Calculated properties

Compound & Case & Method & Remark & Result \\
\hline
gas-phase oxygen transfer Ru(cymene) + N2O → RuO(cymene) + N2 & cymene: p-cymene & ωB97X-D3(BJ) (ωB97X-V for some structures) & - & molar activation entropy from infinitely separated reactants along the singlet reaction path at 1 bar and 298 K -178.7 J/(mol K); ΔE$_{ZPE}$ (singlet TS minus separated reactants) 4.7 kJ mol⁻¹ \\
reaction Cu(acac)2(g) + 4 Al(CH3)3(g) → CuAl2(s) + 2 Al(acac)(CH3)2(g) + 8 CH3(g) & acac: acetylacetonate & r²SCAN+rVV10//rev-vdW-DF2 & this method missed its lab check, putting depositions too far uphill & reaction energy from total electronic energies 7.24 eV; thermodynamic driving force as ΔG of reaction at 200 °C, each gas at 1 bar 3.68 eV; thermodynamic driving force as ΔG of reaction at 300 °C, each gas at 1 bar 3.06 eV; thermodynamic driving force as ΔG of reaction at 400 °C, each gas at 1 bar 2.45 eV \\
wurtzite aluminum nitride & nearest-neighbor $\mathrm{Li_{Al}}$–$\mathrm{V_{N}}$ pair, charge 0, spin 1/2, about Cs symmetry, nucleus: Al with 4 N at 1.88 to 1.91 Å, 3.0 Å from the atom with the most spin, mean of 2 alike & r²SCAN on HSE06 geometries & the isotropic part lacks core polarization & isotropic component of the aluminum-27 hyperfine interaction 7.16 MHz; axial part b of the aluminum-27 hyperfine interaction (A∥ = A$_{iso}$ + 2b) 0.53 MHz \\
aqueous [Cr(CH3N5)2(OH)2(H2O)2]⁺ & octahedral, quartet, ligand bound by 2 ring N, protonated at ring N ×2; ligand, in any protonation state: 5-aminotetrazolate & ωB97M-V/SMD//B3LYP-D4 with no outer waters & - & intrinsic atomic orbital (IAO) charge of the Cr atom 1.45 e; mean intrinsic atomic orbital charge per 5-aminotetrazolate ligand 0.20 e; IAO group charge averaged over the water ligands 0.14 e; average intrinsic atomic orbital (IAO) charge per OH ligand -0.56 e; partial charge on the most positive H atom from intrinsic atomic orbital analysis 0.438 e; unpaired spin population on the Cr atom 2.91 \\
Langmuir–Hinshelwood step Pt(acac)2* + O* → Pt(acac)* + CH$_{3}$C(O)$_{2}$CHC(CH$_{3}$)O* over Pt(111) & acac: acetylacetonate & rev-vdW-DF2 & the saddle is only one stage's, and another may be higher; DFT didn't follow the whole path & Pt–O distance in the transition state, breaking bond 1.99 angstrom; transition-state C–O distance for the bond being formed 1.81 angstrom; absolute value of the transition-state imaginary frequency, frozen slab 242 cm⁻¹; Q$_{ads}$^TS (Bader, net) -0.43 e; zero-point energy contribution to the forward activation barrier -0.06 eV \\
a-InZnO (In:Zn = 1:2) & O atom (of a hydroxyl; neighbours In at 2.22 Å (which has 6 O), In at 2.26 Å (6 O), Zn at 2.29 Å (5 O); H at 0.973 Å; 0.97 Å from the defect) at interstitial H (charge +1; as a hydroxyl; nearest metals Zn at 2.3 Å, Zn at 2.5 Å, In at 2.7 Å, In at 2.7 Å and In at 2.7 Å) & r²SCAN & not checked against measurements; a learned potential made the glass; without the cell's charged background, about 0.2 eV higher per unit of positive charge; with the core hole its sign may differ & O 1s binding energy shift in the initial-state approximation, relative to the O mean in the pristine film 0.67 eV; ΔE$_{B}$(O 1s, initial state) with respect to the same site in the defect-free cell 1.14 eV \\
amorphous In-Ga oxide (In:Ga = 3:1) & O atom (bonded to 2 In and 1 Ga; 2.82 Å from the defect) at interstitial H (charge -1; as H on metal; nearest metals Ga at 1.6 Å, In at 2.3 Å, In at 3.0 Å, Ga at 3.4 Å and In at 3.5 Å) & LAK on r²SCAN geometries & such values missed their lab check; a learned potential made the glass; usually not the lowest form at this charge; includes a lasting rearrangement of the glass & ¹⁷O NMR quadrupolar coupling parameter C_Q 4.75 MHz \\
reaction Ni(EtCp)2* + O* → Ni(cyclo[C(CHCH3)CHCHCHCH])(EtCp)* + OH* on Ni(111) & - & harmonic transition-state theory on RPBE//rev-vdW-DF2 & an adsorbate's ring lies on the surface, and has nearly left its metal; the barrier may be too low, as DFT didn't follow the whole path & 300 °C reverse rate constant per site at unit coverages, log10(k/s⁻¹) 5.4 \\